Calculated properties

When GaSbS4 (space group P2/m) (temperature: 300) is calculated with HSE06+D3, the κ_L along the highest-κ_L direction (BTE, HSE06, 300 K) is 10.05 W/m-K, the directionally averaged lattice thermal conductivity κ_L of the isotopically pure crystal at 300 K from the HSE06 phonon BTE is 7.23 W/m-K, the fractional four-phonon scattering rate Γ_4/Γ_tot of heat-carrying phonons at 300 K from the HSE06 Boltzmann transport equation (BTE) is 4.6 %, the MFP below which phonons contribute 50% of κ_lat at 300 K (HSE06, BTE) is 47.4 nm, the κ_lat (a axis, 300 K, HSE06 BTE) is 8.66 W/m-K and the b-axis lattice thermal conductivity at 300 K (HSE06, phonon BTE) is 10.05 W/m-K.